tetragonal Co3PdNi2 (P4/mmm, no. 123), (101) face, 7.3 Å thick film by r2SCAN -> work function 4.5 eV
Y5S6 (C2/m), (010) surface, 11.5 Å film by PBEsol -> theoretical band gap 0.0 eV
BaIrPtO6 (P312) by SCAN -> net magnetic moment 0.3 μB per atom
orthorhombic SrMgZn2F8 (Cmmm, no. 65), (010) face, 7.0 Å thick film by vdW-DF3-opt1 -> ionization potential 8.2 eV
orthorhombic Sr8ZnAg (Cmmm, no. 65) by PBEsol -> formation energy -0.1 eV per atom
rhombohedral Ca2Rh3Zn (R-3m, no. 166), neutral zinc vacancy defect, 24-atom supercell by r2SCAN -> mean outward shift of the defect site's first shell of neighbours 0.033 Å, largest shift of a host atom 0.078 Å
orthorhombic Sc8Bi3SbS4 (Fmm2, no. 42) by HSE06 -> theoretical band gap 0.0 eV
Zr3CoGe2 (Pnma), (001) surface, 10.4 Å film by HSE12 -> work function 4.1 eV